We ran RPBE//rev-vdW-DF2 on a HfSi(2 1 0) slab in Pnma (outer planes as cut: Si2/Hf2/Hf2/Si2 at depths of 0.0/0.2/0.7/0.8 Å, axes: 6.9 × 3.8 × 5.2 Å) (remark: not checked against measurements) and found that its surface energy is 1.34 J m-2.
When gaseous TiCl (name: titanium monochloride) is calculated with binary-encounter-Bethe (BEB) theory on Hartree-Fock orbitals with an ωB97M-V threshold (remark: not checked against measurements; Hartree-Fock's electronic state may differ from DFT's), the electron collisional ionisation rate coefficient in a Maxwellian plasma with kT_e = 2 eV is 9.4e-16 m³/s, the electron collisional ionisation rate coefficient in a Maxwellian plasma with kT_e = 3 eV is 4.5e-15 m³/s, the electron collisional ionisation rate coefficient in a Maxwellian plasma with kT_e = 5 eV is 1.9e-14 m³/s and the electron collisional ionisation rate coefficient in a Maxwellian plasma with kT_e = 10 eV is 7.3e-14 m³/s.
We ran r2SCAN ΔSCF on r2SCAN+rVV10 geometries on an N atom (in N2; bonded to N) of reacted N2O (split into N2 (on Ru) and O (on Al and Ru)) on bare RuAl (110) substrate (coverage 1.00 per nm²) (remark: not checked against measurements; other products may be lower) and found that its core-level N 1s binding-energy shift (relative to N bonded to N and O in gaseous N2O, after adding the adsorbate-free surface's work function) is -9.27 eV, its initial-state part of the N 1s shift (relative to N bonded to N and O in gaseous N2O, after adding the adsorbate-free surface's work function) is -4.05 eV and its final-state (screening) part of the N 1s shift (relative to N bonded to N and O in gaseous N2O, after adding the adsorbate-free surface's work function) is -5.22 eV.
When a Ga atom (neighbours O at 1.84, 1.88, 1.89, 2.00 and 2.24 Å; nearest metal Ga at 2.92 Å; 2.05 Å from the defect) at an O vacancy (charge +1; the missing O was bonded to 2 In and 2 Ga; nearest metals Ga at 2.1 Å, In at 2.2 Å, In at 2.2 Å, Ga at 2.6 Å and Ga at 3.1 Å) in amorphous In-Ga oxide (In:Ga = 1:5) is calculated with r²SCAN (remark: a learned potential made the glass; this form is never the stable one in HSE06), the s contribution to the local spin moment in the PAW sphere is 0.005 electrons, the p contribution to the atom's net spin in its projector augmented-wave (PAW) sphere is 0.005 electrons and the atomic d spin population ρd within the PAW radius is 0.007 electrons.
When the 14 O atoms (those within 4 Å of the defect) at an O vacancy holding one H (charge -1; as H on metal; the missing O was bonded to 2 In and 1 Ga; nearest metals Ga at 1.8 Å, In at 1.8 Å, In at 2.0 Å, Ga at 3.2 Å and Ga at 3.2 Å) in amorphous indium gallium zinc oxide with an atomic ratio of In:Ga:Zn = 1:3:2 is calculated with r²SCAN (remark: not checked against measurements; a learned potential made the glass; it may ionize in a larger cell; metals trap two of the electrons, and in HSE06 such forms are almost never as stable as charge +1; without the cell's charged background, about 0.2 eV higher per unit of positive charge), the average O 1s XPS binding-energy shift (initial-state approximation, referenced to the same atoms without the defect) is -0.08 eV.
When Mo(CO)6 adsorbed on (0001) face of 4H-SiC with a single hydrogen atom on every outermost silicon (0.98 nm² cell) is calculated with r2SCAN+rVV10 (remark: not checked against measurements; on the hexagonally stacked one of this polytype's two terraces), the molecular adsorption energy, E(surface + molecule) − E(surface) − E(molecule) is -0.29 eV.
We ran HSE06 on r2SCAN+rVV10 geometries on monoclinic (P21/c) Hf0.5Zr0.5O2 with Nb on 12.5% of the cation sites and N on 6.25% of the anion sites (stress-free, one quasi-random Hf14Zr14Nb4O60N4 cell) (remark: not checked against measurements) and found that its ΔE vs. Pca2_1 is -77.3 meV per formula unit.
We ran LAK ΔSCF on r2SCAN geometries on an O atom (neighbours In at 2.08 Å (which has 4 O), In at 2.10 Å (6 O), In at 2.11 Å (5 O), In at 2.23 Å (6 O); 2.82 Å from the defect) at an O vacancy (charge +2; the missing O was bonded to 4 In; nearest metals In at 2.4 Å, In at 2.6 Å, In at 2.6 Å, In at 2.7 Å and Ga at 3.8 Å) in amorphous indium gallium zinc oxide with an atomic ratio of In:Ga:Zn = 3:2:1 (remark: not checked against measurements; a learned potential made the glass; without the cell's charged background, about 0.2 eV higher per unit of positive charge) and found that its O 1s XPS binding energy shift vs. the mean over O atoms in the defect-free film is 0.00 eV.
We ran r2SCAN + a Boltzmann size-effect model on ZrIr in Cmcm (averaged over orientations, single crystal with fully diffuse surfaces) (remark: not checked against measurements; its bulk resistivity comes from a calculation that missed its lab check) and found that its electrical resistivity as a 5 nm thin film at 295 K is 48.7 μΩ-cm, its electrical resistivity as a 10 nm thin film at 295 K is 35.6 μΩ-cm, its electrical resistivity as a 20 nm thin film at 295 K is 28.4 μΩ-cm and its electrical resistivity as a 50 nm thin film at 295 K is 23.9 μΩ-cm.
We ran rev-vdW-DF2 on the band of the rock of SiH3 bonded to Si (2 modes per cell) at the reacting site after the step SiH4(g) → SiH3* + H* (at two neighbouring top atoms (bare Si and bare Si)) on otherwise H-passivated (111) surface of Si (1.2 nm² cell) (remark: the product may have lower forms) and found that its harmonic freq. (intensity-weighted avg.) is 504 cm^-1.
When the open step along [11-2] on the N-ended (111) surface of TiN in Fm-3m (unreconstructed, one layer high, from the vicinal (153) surface with terraces 4.5 Å wide, second lowest-energy edge termination in PBEsol at midway chemical potentials, whose least coordinated atom is N with 2 neighbours, stoichiometric) is calculated with GGA-PBEsol, the number of extra broken bonds per step period relative to the terraces (2.53 Å cutoff) is 2, the unit cell length along the step edge is 5.16 Å and the h_step is 2.43 Å.
When gaseous TiCl3(NCO) (name: trichloro(isocyanato)titanium) is calculated with ωB97X-D3(BJ), the Hirshfeld partial charge on titanium is 0.51 e, the Hirshfeld net atomic charge on each chlorine is -0.11 e and the Hirshfeld charge on the isocyanato ligand is -0.17 e.
When a Ga atom (bonded to 4 O; 3.66 Å from the defect) at an O vacancy holding one H (charge +1; as H on metal; the missing O was bonded to 4 Zn; nearest metals Zn at 2.1 Å, Zn at 2.3 Å, Zn at 2.4 Å, Zn at 2.6 Å and Zn at 3.3 Å) in amorphous indium gallium zinc oxide with an atomic ratio of In:Ga:Zn = 1:1:4 is calculated with HSE06 on r2SCAN geometries (remark: such values missed their lab check; a learned potential made the glass; includes a lasting rearrangement of the glass), the C_Q (e²qQ/h) of ⁷¹Ga is 25.4 MHz.
We ran rev-vdW-DF2 on the reaction Rh(Me-amd)(CO)2* → Rh(CH3NC(CH3)NCH2)(CO)2* + H* on Al/Rh-terminated RhAl(110) (Me-amd: N,N'-dimethylacetamidinate) (remark: this method puts whole depositions too far uphill) and found that its ΔE_rxn (species adsorbed separately) is -0.17 eV.
When the reaction CH3N(CH)CH2CN(CH2)CH3* → CH3N(CH)CH2CN(CH)CH3* + H* on Co(0001) is calculated with harmonic transition-state theory on rev-vdW-DF2 (remark: this method missed its lab check on barriers; the program warned about an electronic state), the log10 of the forward rate coefficient in s⁻¹ at 200 °C is 9.2, the log10 of the forward rate coefficient in s⁻¹ at 300 °C is 9.9, the log10 of the forward rate coefficient in s⁻¹ at 400 °C is 10.4 and the lg(k_rev/s⁻¹) at 300 °C, site-normalised, unit coverages is 7.8.
When an O atom (bonded to 4 In at 2.16 to 2.21 Å) in low-density a-InGaZnO4 (ρ = 5.53 g/cm³) (defect-free, quenched sample 4) is calculated with LAK on r2SCAN geometries (remark: such values missed their lab check; a learned potential made the glass), the C_Q(¹⁷O) is 2.18 MHz.
When the solute In on the (100) surface of Cu in Fm-3m (unreconstructed, with the step along [011], on the vicinal (9 -1 1) surface with terraces 11.4 Å wide, one In per 7.6 Å of step) is calculated with GGA-PBEsol (remark: not checked against measurements; the binding is too near zero to tell its sign), the terrace-to-step segregation energy (lowest-energy site on each, positive for enrichment at steps) is 0.05 eV, the step energy change Δβ per unit length (In moved from terrace to step) is -6 meV/Å, the dilute-limit Boltzmann estimate of log10(best step site occupancy/best terrace site occupancy) at 25 °C is 0.8, the dilute-limit Boltzmann estimate of log10(best step site occupancy/best terrace site occupancy) at 200 °C is 0.5 and the dilute-limit Boltzmann estimate of log10(best step site occupancy/best terrace site occupancy) at 400 °C is 0.4.
We ran ωB97M-V//r2SCAN+rVV10 on the reaction Al* + F* + Sn(acac)2(g) → Al(acac)* + SnF(acac)(g) at the added Al atom (originally bonded to 5 F) on α-AlF3(01-12) with one added AlF3 unit (1.92 nm² cell) (remark: not checked against measurements; a state may be metastable) and found that its ligand-uptake reaction energy is -1.08 eV.
We ran PBE0-D3(BJ) on the gas-phase reaction TiF2(OH)2 → TiF(OH)2 + F and found that its Ti-F bond length to the leaving ligand in the reactant is 1.761 Å, its total bond order to the leaving ligand (Wiberg-Mayer analysis) is 0.84, its relaxed force constant of the cleaved bond, before cleavage is 429 N/m, its Bader charge of the leaving ligand in the reactant is -0.65 e and its bond snapping energy (electronic, unrelaxed fragments) is 589 kJ/mol.
We ran ωB97M-V/SMD//B3LYP-D4 with 12 explicit outer waters plus a DLPNO-CCSD(T) correction found without them on the ligand substitution [Au(H2O)2]⁺ + CH2N5⁻ → [Au(CH2N5)(H2O)] + H2O in aqueous solution (ligand, in any protonation state: 5-aminotetrazolate) (remark: the same calculation in ωB97M-V/SMD missed its lab check; the method's mean absolute error on like measurements is 2.3 log units) and found that its lg K for complex formation at 25 °C is 15.4.
When a Ga atom (neighbours O at 1.87, 1.91, 1.98, 1.99 and 2.02 Å; nearest metal Ga at 3.03 Å) in amorphous In-Ga-O with In:Ga = 3:1 (defect-free, quenched sample 1) is calculated with r2SCAN ΔSCF (remark: not checked against measurements; a learned potential made the glass), the Ga 2p XPS binding energy shift vs. the mean over Ga atoms in the defect-free film is -0.19 eV.
When gaseous SiEt(OMe)2 (name: ethyldimethoxosilicon) is calculated with ωB97X-D3(BJ), the Si–C distance (center to ligand) is 1.881 Å, the shortest distance from the central silicon atom to a ligand oxygen atom is 1.645 Å, the longest center-to-ligand Si–O distance is 1.658 Å, the smallest C–Si–O bond angle is 106 °, the θ_max(C–Si–O) is 111 ° and the bond angle ∠(O–Si–O) is 106 °.
When an O vacancy holding one H (charge 0; as H on metal; the missing O was bonded to 3 In and 1 Ga; nearest metals Ga at 2.2 Å, In at 2.4 Å, In at 2.5 Å, In at 2.6 Å and Zn at 3.1 Å) in amorphous In-Ga-Zn oxide (In:Ga:Zn = 1:2:1) is calculated with HSE06 on r2SCAN geometries (remark: not checked against measurements; a learned potential made the glass; it may ionize in a larger cell; this form is never the stable one in HSE06), the overall ESR hyperfine broadening from In, Ga and H nuclei (standard deviation σ) is 779.9 mT, the rms width of the whole ESR spectrum from In, Ga and H hyperfine coupling with the dominant nucleus omitted is 28.8 mT and the PR_spin (fraction of cell, ≈170 atoms) is 0.027.
When β-Ga2O3 (space group C2/m) doped with 3.2×10²¹ cm⁻³ Ta (8.33% substitution on the Ga sublattice) (periodic array of neutral dopants, site beside 6 O, at the undoped r2SCAN lattice, no spin-orbit coupling) is calculated with HSE06 on r2SCAN geometries (remark: this method missed its lab check; dopant states pin the Fermi level, so the carrier count is an estimate), the optical effective mass along a of the undoped host in the rigid-band approximation at the same electron concentration is 0.517 m_0, the b-axis optical mass m*_opt (undoped host, rigid bands, same electron concentration) is 0.490 m_0 and the electron optical effective mass perpendicular to both a and b from the rigid bands of the pristine host at equal carrier density is 0.490 m_0.
We ran r2SCAN + spin-orbit coupling + Boltzmann transport with a constant mean free path on NiTe in R-3m (r2SCAN structure) (remark: the same calculation in r2SCAN missed its lab check; without dispersion, so weakly bound layers or chains may lie too far apart) and found that its ordinary RH (B ∥ a, B → 0, 295 K) is 1.63 ×10⁻¹⁰ m³/C, its ordinary weak-field Hall coefficient at 295 K with the field along the c axis (negative for electron-like carriers) is 2.36 ×10⁻¹⁰ m³/C and its ordinary Hall effect (OHE) coefficient averaged over orientations at 295 K (weak field, negative for electrons) is 1.87 ×10⁻¹⁰ m³/C.
When AlMeCl2 adsorbed on bare Mo(110) (coverage 0.89 per nm², intact) is calculated with vdW-DF2 (remark: at best metastable, as a reacted form is lower in r2SCAN+rVV10), the d_min(Al_ads-Mo_surf) is 2.70 Å.
We ran r²SCAN on C54 TiSi2(001) with one adsorbed F atom per cell (157 Å² surface cell, with a the shortest axis and c the longest) (remark: the bare face reconstructs in this cell) and found that its mean Ti-F bond length between added atoms and substrate is 1.80 Å.
When the gas-phase ion-pair formation e⁻ + Ni(vtms)(CO)2 → Ni(vtms)(CO)⁻ + CO⁺ + e⁻ (vtms: vinyltrimethylsilane) is calculated with B2GP-PLYP-D3(BJ)//ωB97X-D3(BJ) (remark: not checked against measurements; the double hybrid and the other functionals disagree; spin-contaminated), the thermodynamic energy threshold E_thr at 0 K is 16.90 eV.
We ran r²SCAN on a native N interstitial in wurtzite GaN (charge -1) and found that its QTAIM charge of a single N atom 0.0 Å away from the defect centre is -1.14 e, its QTAIM charge of a single N atom 1.4 Å away from the defect centre is -1.12 e, its mean Bader charge on 2 Ga atoms at 1.8 Å from the defect centre is 1.62 e, its QTAIM charge of a single Ga atom 2.3 Å away from the defect centre is 1.66 e, its QTAIM charge of a single Ga atom 2.6 Å away from the defect centre is 1.62 e and its mean Bader charge on 2 N atoms at 2.7 Å from the defect centre is -1.62 e.
When the reaction N-H* + Mo(PhEt)2 → N-Mo(PhEt)(PhEt·H)* (Mo(PhEt)2 = bis(ethylbenzene)molybdenum) on amorphous Si3N4 with 4.3 NH2 and 4.3 NH per nm² (1.16 nm² cell) is calculated with ωB97M-V//r2SCAN+rVV10 (remark: not checked against measurements; a structure isn't fully relaxed; its edge-sharing tetrahedra may be unusually reactive; one patch of a glass that a learned potential made; the slab has a lower form), the energy change from isolated reactants to adsorbed products, surface annealed is 0.16 eV.
We ran RPBE on rescaled r2SCAN geometries on interstitial H diffusion in Ni2Al3 in P-3m1 (remark: not checked against measurements) and found that its migration energy Em within the (001) plane excluding ZPE is 0.58 eV and its Em in the (001) plane (incl. r2SCAN ZPE) is 0.55 eV.
We ran transition-state theory on r2SCAN+rVV10 on the reaction SiH(NMe2)3 → SiH(NMe2)2* + NMe2* (SiH(NMe2)3 = tris(dimethylamino)silane) at a full inhibitor layer of (dimethylamino)trimethylsilane (bound by SiMe3(NMe2) → SiC5H14N* + ½ H2; 2.0 per nm²) on bare (110) face of tungsten (1.48 nm² cell, gas at 10 Pa) (remark: not checked against measurements; an unconfirmed saddle; other bonds change too; the inhibitors move aside, over an unknown barrier; with estimated vibrations) and found that its log10(A / s⁻¹) for the reaction from the adsorbed state at 250 °C is 10.3 and its common logarithm of the forward reaction rate coefficient (per second, from the adsorbed state) at 250 °C is -1.5.